crystal  case  theory  remark  Ge···O separation of the attacked centre and the leaving atom [Å]  distance between the attacked Ge and the F of the molecule [Å]  distance of the transferred hydrogen atom from the molecule's fluorine atom [Å]  O···H distance (leaving atom to transferred atom) [Å]
amorphous GeO2  reaction Ge-O + HF → Ge-F + H-O of one molecule with one Ge-O bond, at one 1.77 Å bond picked for a low product, with the attacked Ge bonded to 4 O, and the leaving O to 2 Ge at an angle of 114° to the bond, with the molecule beside it, before it reacts  r2SCAN+rVV10  a learned potential made the glass  1.82  1.94  1.20  3.55